Q: What does PET-MAD-S 1.6 (machine-learned potential) give for K3Ag3Sb2 (space group R-3m)?
A: The E_form is -0.42 eV atom⁻¹.

Q: What does r²SCAN+rVV10 give for CdPb4SSe4 (space group I-4m2, no. 119)?
A: The E_form is -0.44 eV atom⁻¹.

Q: What does MS2 give for the Cu-In compound CuIn (space group P63/mmc, no. 194) (remark: doubtful: it includes the strain energy of another functional's geometry)?
A: The E_form is 0.02 eV atom⁻¹.

Q: What does DFT-PBEsol give for the hafnium niobium oxide HfNb3O6 (space group R-3, no. 148)?
A: The E_form is -2.72 eV atom⁻¹.

Task: estimate the DFT-r2SCAN result for the Ca-Pt-Sn compound Ca2Pt3Sn (space group R-3m, no. 166).
Answer: E_form -0.97 eV atom⁻¹

Q: What does DFT-HSE06 give for Mg5S2Te4Zn (space group Cm, no. 8)?
A: The E_form is -1.09 eV atom⁻¹.

Task: estimate the PET-OMAD-S (machine-learned potential) result for B3CSc2 (space group Imm2, no. 44).
Answer: E_form -0.83 eV atom⁻¹

Task: estimate the DFT-r2SCAN result for Al4AsB2P5 (space group P3m1, no. 156).
Answer: E_form -0.35 eV atom⁻¹

Task: estimate the MACE-MPA-0 (machine-learned potential) result for the Ta-Nb-Ni compound TaNbNi (space group Ima2, no. 46).
Answer: E_form -0.21 eV atom⁻¹

Q: What does DFT-PBEsol give for the Mn-Fe-Au-Al compound MnFeAuAl3 (space group I4/mmm, no. 139)?
A: The E_form is -0.30 eV atom⁻¹.

Q: What does optPBE-vdW give for the barium europium iridium germanide BaEuIr2Ge6 (space group Amm2, no. 38)?
A: The E_form is -0.57 eV atom⁻¹.

Q: What does DFT-PBEsol give for SrMg2P2O8 (space group P-3)?
A: The E_form is -2.81 eV atom⁻¹.

Q: What does SevenNet-l3i5 (machine-learned potential) give for AgO5PZr (space group C2/c, no. 15)?
A: The E_form is -2.28 eV atom⁻¹.

Task: estimate the rMS-RPBEl result for the cobalt vanadium oxide CoV2O6 (space group C2/m, no. 12) (remark: doubtful: it includes the strain energy of another functional's geometry).
Answer: E_form -1.86 eV atom⁻¹

Q: What does DFT-PBEsol give for the palladium aluminum gallium oxide Pd3Al2GaO6 (space group C2/m, no. 12)?
A: The E_form is -1.80 eV atom⁻¹.

Q: What does DFT-r2SCAN give for TaNbC2 (space group P-6m2)?
A: The E_form is -0.58 eV atom⁻¹.

Q: What does DFT-r2SCAN give for the barium strontium magnesium arsenide BaSrMgAs2 (space group Cmc21, no. 36)?
A: The E_form is -1.30 eV atom⁻¹.

Q: What does MACE-MPA-0 (machine-learned potential) give for the aluminum yttrium lutetium oxide AlY2LuO6 (space group P3m1, no. 156)?
A: The E_form is -3.34 eV atom⁻¹.

Q: What does DFT-PBEsol give for the cesium potassium lutetium chloride Cs2KLuCl6 (space group Fm-3m, no. 225)?
A: The E_form is -2.20 eV atom⁻¹.

Q: What does MACE-MPA-0 (machine-learned potential) give for Pb2ZnS3 (space group Immm)?
A: The E_form is -0.45 eV atom⁻¹.

Q: What does AM05 give for As2BGaIn2Sb2 (space group Pmm2, no. 25) (remark: doubtful: it includes the strain energy of another functional's geometry)?
A: The E_form is 0.10 eV atom⁻¹.

Task: estimate the BEEF-vdW result for the Sr-Cu-Sn compound Sr2CuSn3 (space group Cm, no. 8).
Answer: E_form -0.42 eV atom⁻¹

Q: What does DFT-r2SCAN give for the tungsten niobium antimonide W2NbSb (space group P42/mmc, no. 131)?
A: The E_form is 0.18 eV atom⁻¹.

Q: What does mBEEF give for the indium aluminum antimonide In6AlSb7 (space group R3m, no. 160) (remark: doubtful: it includes the strain energy of another functional's geometry)?
A: The E_form is -0.20 eV atom⁻¹.

Q: What does DFT-HSE06 give for Au3SbSe4 (space group I-42m)?
A: The E_form is 0.01 eV atom⁻¹.

Task: estimate the N12 result for As6C6Mn2Ru (space group P-31m, no. 162).
Answer: E_form 1.38 eV atom⁻¹

Task: estimate the r²SCAN+D3(BJ)-ATM result for In3Pd2PtZn3Zr3 (space group Imm2, no. 44) (remark: doubtful: it includes the strain energy of another functional's geometry).
Answer: E_form -0.56 eV atom⁻¹

Q: What does r²SCAN+SOC give for ordered BaZnSi0.5Sn0.5 (space group P-6m2, no. 187)?
A: The E_form is -0.53 eV atom⁻¹.

Task: estimate the DFT-r2SCAN result for the Ti-Pt-Au compound Ti3Pt2Au (space group P4/mmm, no. 123).
Answer: E_form -0.72 eV atom⁻¹

Task: estimate the DFT-r2SCAN result for the rubidium potassium silver oxide RbK2AgO2 (space group I4/mmm, no. 139).
Answer: E_form -1.06 eV atom⁻¹

Q: What does DFT-r2SCAN give for MgScCuPt (space group P4mm)?
A: The E_form is -0.67 eV atom⁻¹.

Q: What does PBEsol+D3(BJ) give for the lutetium telluride Lu2Te3 (space group P21/m, no. 11) (remark: doubtful: it includes the strain energy of another functional's geometry)?
A: The E_form is -1.18 eV atom⁻¹.